{"compound": "AgZnGaTe3(010) surface", "space_group": "Cm", "system": "4.3 Å film", "method": "AM05", "remark": "doubtful: it includes the strain energy of another functional's geometry", "surface energy [J/m2]": 0.24}
{"compound": "Au2In(101) surface", "space_group": "I4/mcm", "system": "6.8 Å film", "method": "HSE06", "remark": "doubtful: it includes the strain energy of another functional's geometry", "surface energy [J/m2]": 0.60}
{"compound": "Rb2MnHgCl6", "space_group": "Fm-3m", "system": "(100) surface, 10.8 Å film", "method": "PBEsol", "remark": "not the ground state", "surface energy [J/m2]": 0.21}
{"compound": "Ni3Au2CuSn6(10-10) surface", "space_group": "P-31m", "system": "18.3 Å film", "method": "r2SCAN+rVV10", "surface energy [J/m2]": 1.30}
{"compound": "Nb3MoRu2(110) surface", "space_group": "P4/mmm", "system": "9.0 Å film", "method": "rev-vdW-DF2", "remark": "doubtful: it includes the strain energy of another functional's geometry", "surface energy [J/m2]": 2.58}
{"compound": "MgHg2ZnS4(11-20) surface", "space_group": "R3m", "system": "8.0 Å film", "method": "r2SCAN", "surface energy [J/m2]": 0.36}
{"compound": "Rb2Li2PbO4(010) surface", "space_group": "C2/m", "system": "6.9 Å film", "method": "PBEsol", "surface energy [J/m2]": 0.86}
{"compound": "RuAgO4(010) surface", "space_group": "P-1", "system": "4.8 Å film", "method": "r2SCAN+D3(BJ)-ATM", "remark": "doubtful: it includes the strain energy of another functional's geometry", "surface energy [J/m2]": 0.52}